Q: What does DD-PBE0 on HSE06 geometries give for N on O's site next to interstitial Li in monoclinic HfO2 (P21/c) (charge -1, spin 1/2, on the O site with 4 Hf at a mean 2.20 Å, about C1 symmetry, nucleus: Li with 3 O at 1.81 to 2.03 Å, 1 N at 2.04 Å and 6 Hf at 2.51 to 2.81 Å, part of the defect, 2.8 Å from the atom with the most spin) (remark: this charge is never the stable one)?
A: The isotropic ⁷Li hyperfine coupling a is 43.3 MHz, the axial ⁷Li hyperfine coupling b (A∥ = a + 2b) is 3.37 MHz, the quadrupole coupling eQVzz/h of ⁷Li is -0.12 MHz and the net spin on the atom (in its Voronoi cell) is 0.157 electrons.

Task: estimate the DD-PBE0 on HSE06 geometries result for an interstitial Li atom paired with a Mn atom occupying a Ga lattice site in gallium mononitride (GaN) (charge 0, spin 5/2, about Cs symmetry, nucleus: Li with 3 N at 1.94 to 1.99 Å, 1 Mn at 2.31 Å and 5 Ga at 2.33 to 2.45 Å, part of the defect, 2.31 Å from the atom with the most spin).
Answer: isotropic ⁷Li hyperfine coupling a 2.61 MHz, axial ⁷Li hyperfine coupling b (A∥ = a + 2b) 2.37 MHz, quadrupole coupling eQVzz/h of ⁷Li -0.14 MHz and net spin on the atom (in its Voronoi cell) 0.039 electrons

Task: estimate the DD-PBE0 on HSE06 geometries result for Li on Al's site next to Si on Al's site in wurtzite AlN (P63mc) (charge 0, spin 1/2, about C1 symmetry, nucleus: Li with 4 N at 1.93 to 2.36 Å, part of the defect, 2.36 Å from the atom with the most spin).
Answer: isotropic ⁷Li hyperfine coupling a -7.26 MHz, axial ⁷Li hyperfine coupling b (A∥ = a + 2b) 2.63 MHz, quadrupole coupling eQVzz/h of ⁷Li -0.38 MHz and net spin on the atom (in its Voronoi cell) 0.020 electrons